Computed values

crystal  space group  system  method  result
rhombohedral Mo7 Nb1  R-3m  -  DFT (LDA)  density of electronic states g(E) within roughly 0.4 eV on either side of the Fermi level 0.570 states/eV per atom
tetragonal Ag1 Zn2 Zr3  P4/mmm  neutral silver-on-zirconium antisite (13-fold site), 24-site supercell  DFT-HSE06  density of electronic states g(E) within roughly 0.4 eV on either side of the Fermi level 0.553 states/eV per atom
Mg3CuAl3Ge2  P31m  Ni substituting for Ge, 1 in 6  r2SCAN-L  density of electronic states g(E) within roughly 0.4 eV on either side of the Fermi level 0.267 states/eV per atom
Sc2SeS  P63/mmc  Br substituting for Se, 1 in 8  r2SCAN+rVV10+SOC  density of electronic states g(E) within roughly 0.4 eV on either side of the Fermi level 0.412 states/eV per atom
Fe6SiSn2  P-62m  -  WC  density of electronic states g(E) within roughly 0.4 eV on either side of the Fermi level 0.863 states/eV per atom; spin polarization near the Fermi level -70.49 %; largest single-site spin moment (m_max) 2.260 μB
monoclinic Ag1 Ga10 La2  C2/m  -  DFT (LDA)  density of electronic states g(E) within roughly 0.4 eV on either side of the Fermi level 0.301 states/eV per atom
monoclinic N5 Ti6  C2/m  neutral nitrogen self-interstitial, 33-site supercell  DFT (LDA)  density of electronic states g(E) within roughly 0.4 eV on either side of the Fermi level 0.420 states/eV per atom
tetragonal Mg2 Rh2 Zn1  P4/mbm  neutral magnesium self-interstitial, 40-site supercell  DFT-r2SCAN  density of electronic states g(E) within roughly 0.4 eV on either side of the Fermi level 0.354 states/eV per atom